DFT results

formula & system & functional & remark & In 3d core-level binding energy shift relative to the In average in the defect-free film [eV] \\
\hline
low-density a-InGaZnO$_4$ model with ρ = 5.53 g·cm⁻³ & In atom (with a share of the trapped electrons; neighbours O at 2.14, 2.21, 2.22 and 2.56 Å; nearest metal Ga at 2.65 Å; 1.84 Å from the defect) at an O vacancy (charge 0; the missing O was bonded to 2 In and 1 Ga; nearest metals Ga at 1.8 Å, In at 1.8 Å, In at 2.7 Å, Ga at 2.9 Å and Zn at 3.3 Å) & HSE06 ΔSCF on r2SCAN geometries & not checked against measurements; a learned potential made the glass & -0.61 \\